According to GGA-PBE, orthorhombic ScCoB₄ (Pbam, #55) has an a-axis length of 5.775 Å, a b-axis length of 11.17 Å and a unit-cell edge length c of 3.218 Å. Experimentally, unstrained Co (hcp, P63/mmc) has a = 2.507, c = 4.069 Å (298 K). Experimentally, unstrained Co (α, hexagonal, P63/mmc) has a density of 8.9 g/cm³. At the GGA-PBEsol level, α-Co (P6₃/mmc, #194) (biaxial ε∥ = +1.6%, (0001) plane) shows an a-axis length of 2.494 Å, a unit-cell edge length c of 3.938 Å, a crystal density of 9.229 g/cm^3, an avg. NN distance rNN of 2.439 Å, a shortest Co–neighbor distance in the first coordination shell of 2.439 Å and a maximum distance from Co to its first-shell neighbors of 2.494 Å. At the PBE+D3(BJ) level, tetragonal CdSn₂ZnO₄ (P4mm, #99) shows an a-axis length of 3.929 Å, a unit-cell edge length c of 8.805 Å, a crystal density of 5.855 g/cm^3 and an avg. NN distance rNN of 2.155 Å. At the GGA-PBE level, monoclinic V₂Sn₂S₇Se (Cm, #8) (FM ordering) shows an a-axis length of 12.34 Å, a b-axis length of 7.722 Å, a unit-cell edge length c of 6.701 Å, a crystal density of 3.940 g/cm^3, an avg. NN distance rNN of 2.391 Å and an angle β between the conventional lattice vectors a and c of 121.9 degrees. At the r²SCAN level, Sn3Si7 (I-4m2) shows an a-axis length of 4.057 Å, a unit-cell edge length c of 29.14 Å, a crystal density of 3.828 g/cm^3 and an avg. NN distance rNN of 2.469 Å. According to GGA-PBE, monoclinic BiSbTe₃ (Cc, #9) (pressure: 1 GPa) has an a-axis length of 11.42 Å, a b-axis length of 8.004 Å, a unit-cell edge length c of 7.779 Å, a crystal density of 6.997 g/cm^3, an avg. NN distance rNN of 2.943 Å and a shortest Bi–neighbor distance in the first coordination shell of 3.015 Å. At the GGA-PBE level, rhombohedral Li₁₆Ta₂N₈O (R3̄, #148) (biaxial ε∥ = +0.75%, (0001) plane) shows an a-axis length of 6.025 Å, a unit-cell edge length c of 25.32 Å, a crystal density of 3.761 g/cm^3, an avg. NN distance rNN of 2.016 Å, a shortest O–neighbor distance in the first coordination shell of 1.952 Å and a maximum distance from O to its first-shell neighbors of 2.054 Å. At the GGA-PBEsol level, tetragonal TiMoN (I4̄m2, #119) (uniaxially strained by -1% along [001]) shows an a-axis length of 4.214 Å, a unit-cell edge length c of 7.871 Å, a crystal density of 7.500 g/cm^3, an avg. NN distance rNN of 2.055 Å, a shortest Mo–neighbor distance in the first coordination shell of 2.050 Å and a maximum distance from Mo to its first-shell neighbors of 2.109 Å. At the PBE+D3(BJ) level, monoclinic ordered MoS₁.₂₅Se₀.₇₅ (Pm, #6) shows an a-axis length of 5.529 Å, a b-axis length of 3.196 Å, a unit-cell edge length c of 12.36 Å, a crystal density of 5.937 g/cm^3, an avg. NN distance rNN of 2.428 Å and an angle β between the conventional lattice vectors a and c of 90.48 degrees. At the GGA-PBE level, orthorhombic SrGa₂Al₂ (Imm2, #44) shows an a-axis length of 4.438 Å, a b-axis length of 4.496 Å, a unit-cell edge length c of 11.00 Å, a crystal density of 4.251 g/cm^3 and an avg. NN distance rNN of 2.768 Å. According to GGA-PBEsol, orthorhombic TiTaCo₃Al₃ (Pmm2, #25) (pressure: 3 GPa) has an a-axis length of 3.599 Å, a b-axis length of 3.779 Å, a unit-cell edge length c of 7.663 Å, a crystal density of 7.753 g/cm^3, an avg. NN distance rNN of 2.545 Å and a shortest Ta–neighbor distance in the first coordination shell of 2.619 Å. When CsBr (Pm-3m) is measured, a = 4.28 Å (CsCl type) and the density is 4.44 g/cm³ (Tl-activated scintillator). According to GGA-PBE, CsCl-type CsBr (Pm-3m) has an a-axis length of 4.392 Å, a crystal density of 4.171 g/cm^3 and an avg. NN distance rNN of 3.804 Å. At the GGA-PBEsol level, hexagonal InBiS₂ (P6̄m2, #187) shows an a-axis length of 3.814 Å, a unit-cell edge length c of 8.788 Å, a crystal density of 5.817 g/cm^3 and an avg. NN distance rNN of 2.697 Å. According to r²SCAN, monoclinic TiSiN₂O (P2₁, #4) (biaxial ε∥ = +1.5%, (001) plane) has an a-axis length of 5.669 Å, a b-axis length of 5.096 Å, a unit-cell edge length c of 5.596 Å, a crystal density of 2.790 g/cm^3, an avg. NN distance rNN of 1.715 Å and a shortest Si–neighbor distance in the first coordination shell of 1.638 Å. At the GGA-PBE level, monoclinic WGeSi₂O₈ (Pm, #6) shows an a-axis length of 4.470 Å, a b-axis length of 2.753 Å, a unit-cell edge length c of 9.042 Å, a crystal density of 6.578 g/cm^3, an avg. NN distance rNN of 1.834 Å and an angle β between the conventional lattice vectors a and c of 91.39 degrees. At the GGA-PBEsol level, L10 PdPt shows an a-axis length of 2.754 Å, a unit-cell edge length c of 3.884 Å, a crystal density of 17.00 g/cm^3 and an avg. NN distance rNN of 2.750 Å.